DFT results

With HSE06 hybrid DFT, we obtain for B on N's site next to Mg on B's site in h-BN (P63/mmc) (at the measured lattice, charge 0, spin 1/2, about C1 symmetry, nucleus: B with 2 B at 1.60 to 1.61 Å, part of the defect and with the most spin) (remark: in a test radical the isotropic part was over 25% off the all-electron value) an isotropic ¹¹B hyperfine coupling a of 151 MHz and an axial ¹¹B hyperfine coupling b (A∥ = a + 2b) of 32.1 MHz.